Q: What does DFT (LDA) give for the point defect V(Mg)⁰ (next to 9 Mg and 3 Y) in intermetallic Mg5Y in R32, rhombohedral (24-atom supercell)?
A: The density of states within about 0.4 eV of the Fermi energy is 0.676 states/eV per atom.

Q: What does DFT-r2SCAN give for ordered PbSi3.5Ge0.5 in Cm, monoclinic?
A: The D_calc is 4.809 g/cm3, the average nearest-neighbor distance ⟨dNN⟩ is 2.419 angstrom, the length of lattice vector a is 21.18 angstrom, the lattice parameter b is 4.041 angstrom, the lattice parameter c is 5.726 angstrom and the cell angle beta (conventional cell) is 105.6 °.

Task: estimate the PET-MAD-S 1.6 (machine-learned potential) result for CN in Pnnm, orthorhombic.
Answer: E_form 0.3 eV per atom

Task: estimate the rVV10 result for the point defect V(Te)⁰ (site 4 of 4) in niobium tungsten telluride NbWTe4 in P-3m1, trigonal (48-atom supercell) (remark: doubtful: the cells may differ in a second way, such as a distortion that only some of them made, so their differences needn't come from the stated change).
Answer: density of states within about 0.4 eV of the Fermi energy 0.388 states/eV per atom

Task: estimate the optB88-vdW result for Zr4BN2 in Cmcm, orthorhombic.
Answer: density of states within about 0.4 eV of the Fermi energy 0.449 states/eV per atom

Task: estimate the DFT-HSE06 result for the gold indium antimonide Au6In3Sb2 in P21/c, monoclinic.
Answer: density of states within about 0.4 eV of the Fermi energy 0.275 states/eV per atom

Task: estimate the DFT-r2SCAN result for a nanosheet of Sb2CrS6 in C2/m, monoclinic (1L).
Answer: net magnetization 0.3 μB/atom

Task: estimate the SevenNet-l3i5 (machine-learned potential) result for the iridium rhodium phosphide Ir3RhP8 in P1, triclinic.
Answer: G_Hill 50.40 GPa, E_VRH 138.0 GPa, maximum zone-centre phonon frequency ω_max of the modelled cell 445.1 cm⁻¹, mixing enthalpy with respect to P21/c RhP2 and P21/c IrP2 -2.396 meV atom⁻¹, Poisson's ratio (Hill) 0.369 and longitudinal wave velocity of the polycrystalline aggregate 5.408 km s⁻¹

Task: estimate the DFT-HSE06 result for an intermetallic RuNi4Ga5(110) slab in P4/mmm, tetragonal (film thickness 6.2 Å) (remark: doubtful: it includes the strain energy of another functional's geometry).
Answer: surface energy 1.4 J m⁻²

Q: What does DFT-r2SCAN give for an intermetallic CaLaPdAu(110) slab in F-43m, cubic (film thickness 12.7 Å)?
A: The surface energy is 0.8 J m⁻².

Q: What does vdW-DF give for BiSbSeTe2 in Cm (remark: doubtful: it includes the strain energy of another functional's geometry)?
A: The E_form is -0.2 eV per atom.

Task: estimate the r2SCAN+rVV10 result for an intermetallic FeCu8(110) slab in I4/mmm, tetragonal (film thickness 10.7 Å) (remark: not the ground state).
Answer: density of states within about 0.2 eV of the Fermi energy 0.477 states/eV per atom, spin polarisation near the Fermi level -42.55 % and largest local magnetic moment (spin contribution) 3.109 Bohr magnetons